Computed values

According to harmonic transition-state theory on r2SCAN+rVV10//rev-vdW-DF2, the reaction MoH2Cp2* + O* → MoH2(cyclo[CCHCHCHCH])(Cp)* + OH* on Mo(321) (remark: the same calculation in rev-vdW-DF2 missed its lab check on barriers; a much lower path may exist) has a log10 of the forward rate constant in site⁻¹ s⁻¹ at 200 °C and unit coverages of -12.1, a log10 of the forward rate constant in site⁻¹ s⁻¹ at 300 °C and unit coverages of -7.7, a log10 of the forward rate constant in site⁻¹ s⁻¹ at 400 °C and unit coverages of -4.6 and a log10 of the backward rate constant in site⁻¹ s⁻¹ at 300 °C and unit coverages of -14.7.
According to harmonic transition-state theory on rev-vdW-DF2, CHCCHCCCH* dissociation to CHCCCHCC* + H* at the (10-11) surface of ruthenium (remark: this method missed its lab check on barriers) has a log10 k_fwd (s⁻¹) at 200 °C of 6.2, a log10 k_fwd (s⁻¹) at 300 °C of 7.4, a log10 k_fwd (s⁻¹) at 400 °C of 8.3 and a log10 of the backward rate constant in site⁻¹ s⁻¹ at 300 °C and unit coverages of 5.6.